Zr9O2N4 [P-3c1]
functional: r2SCAN
phonon-limited resistivity at 300 K along the best direction in r2SCAN: 48.16 μΩ cm

ScHfN2 [R-3m]
functional: r2SCAN
phonon-limited resistivity at 300 K along the best direction in r2SCAN: 11.01 μΩ cm
ratio of the highest to the lowest resistivity by direction in r2SCAN: 1.00
phonon-limited resistivity at 77 K by Ziman's formula in r2SCAN: 0.75 μΩ cm
rise of the phonon-limited resistivity with temperature at 300 K in r2SCAN: 0.476 % per K
Drude lifetime of the electrons at 300 K in r2SCAN: 9.7 fs
plasma energy in r2SCAN: 6.78 eV

V3NiB5 [Cmcm]
functional: r2SCAN
phonon-limited resistivity at 300 K along the best direction in r2SCAN: 19.88 μΩ cm
ratio of the highest to the lowest resistivity by direction in r2SCAN: 3.11
phonon-limited resistivity at 77 K by Ziman's formula in r2SCAN: 1.13 μΩ cm
rise of the phonon-limited resistivity with temperature at 300 K: 0.486 % per K
Drude lifetime of the electrons at 300 K in r2SCAN: 17.5 fs
plasma energy in r2SCAN: 3.24 eV

Ti2B2C [P63/mmc]
functional: r2SCAN
phonon-limited resistivity at 300 K along the best direction in r2SCAN: 7.29 μΩ cm
ratio of the highest to the lowest resistivity by direction in r2SCAN: 1.34
phonon-limited resistivity at 77 K by Ziman's formula in r2SCAN: 0.24 μΩ cm
rise of the phonon-limited resistivity with temperature at 300 K in r2SCAN: 0.553 % per K
Drude lifetime of the electrons at 300 K in r2SCAN: 50.6 fs
plasma energy in r2SCAN: 3.32 eV